According to r2SCAN meta-GGA, Ca2Ni3CuGa4 (P-4m2) has a Fermi-level density of states of 0.51 per eV per atom.

According to r2SCAN meta-GGA, Ag1 As1 Cd1 O4 (Fdd2) has an energy separation ΔE to the next valence band of 0.00 eV.

According to r2SCAN meta-GGA, Bi1 Na7 O6 (C2/m) has a shortest Bi–O distance of 2.15 Å and a shortest Na–O distance of 2.29 Å.

According to r2SCAN+rVV10, C13H12ClCuN9S (Cmc21) has an EFG tensor eigenvalue Vzz for Cu of -16.2 ×10²¹ V/m², an EFG asymmetry parameter η at the Cu site of 0.04, a Cu quadrupolar coupling constant CQ (absolute value) of 86.4 MHz, a highest Cu NQR frequency of 43.2 MHz, an EFG tensor eigenvalue Vzz for S of 21.5 ×10²¹ V/m² and an EFG asymmetry parameter η at the S site of 0.03.

At the r2SCAN meta-GGA level, Rh5Ga3 (Cmmm) shows a shortest Rh–Ga distance of 2.49 Å and a closest Rh–Rh contact distance of 2.64 Å.

At the r2SCAN meta-GGA level, Ga16 Pd3 Y4 (P4/mmm) shows a Fermi-level density of states of 0.22 per eV per atom.

According to r2SCAN meta-GGA, Ag1 Sn8 Sr2 (P4/mmm) has a theoretical Eg^SOC of 0.00 eV.

At the r2SCAN+rVV10 level, Ag2 Cl7 Cs1 K2 (I4/mmm) shows a ħω_p (intraband, unscreened) of 2.47 eV, a smallest principal Drude plasma energy ħω_p of 0.26 eV, an energy of the lowest plasmon mode of 1.89 eV, a width of the transparent region above the plasmon frequency of 3.86 eV, a solar absorptance of an opaque sample of 59 % and a visible light transmittance of a 10 nm film of 93 %.

At the r2SCAN meta-GGA level, N1 Pt1 Ti3 (R-3c) shows a C_abs/V of a small sphere in water (400–700 nm) of 13 μm²/μm³ and a C_abs/V of a small sphere in water (700–1350 nm) of 5.0 μm²/μm³.

At the r2SCAN+rVV10 level, GdI4 (C2/m) shows an effective mass of holes at an angle of 3° to [10−1] of 1.6 m0, an effective mass of holes at an angle of 21° to [101] of 6.1 m0 and an effective mass of holes in the b direction of 26 m0.

At the r2SCAN+rVV10 level, Ac1 Cr4 Se8 (R-3m) shows an average volume per atom of 25 Å3/atom.

At the r2SCAN meta-GGA level, Ag1 F11 Ta2 (Ibam) shows a per-atom electron population of the occupied Ag(4d) states of 9.9, a normalized first moment of the occupied Ag 4d projected density of states about the VBM of -0.29 eV, a per-atom electron population of the occupied Ta(5d) states of 2.0, a normalized first moment of the occupied Ta 5d projected density of states about the VBM of -6.28 eV, a per-atom electron population of the occupied F(2p) states of 5.5 and a normalized first moment of the occupied F 2p projected density of states about the VBM of -4.62 eV.

According to r2SCAN+U, Na2CoGeO4 (Pmn21) has an energy above the convex hull of 28 meV atom⁻¹ and a mass density of 3.77 g/cm³.

According to r2SCAN meta-GGA, Ni4 Sn1 Zn3 (I4/mmm) has a per-atom electron population of the occupied Ni(3d) states of 9.1, a centroid of the occupied Ni 3d PDOS (EF = 0) of -1.90 eV, a per-atom electron population of the occupied Zn(3d) states of 10, a centroid of the occupied Zn 3d PDOS (EF = 0) of -7.56 eV, a per-atom electron population of the occupied Sn(5s) states of 1.5 and a centroid of the occupied Sn 5s PDOS (EF = 0) of -8.82 eV.

According to r2SCAN meta-GGA, Au2 Sc2 Si1 Sn1 (Pm) has a theoretical lowest direct bandgap of 0.33 eV and a theoretical Eg^SOC of 0.18 eV.

At the r2SCAN+rVV10 level, Cs3 S4 Ta1 (Pnma) shows an EFG tensor eigenvalue Vzz for Ta of -3.54 ×10²¹ V/m², an EFG asymmetry parameter η at the Ta site of 0.73, a Ta quadrupolar coupling constant CQ (absolute value) of 271 MHz and a highest Ta NQR frequency of 54.8 MHz.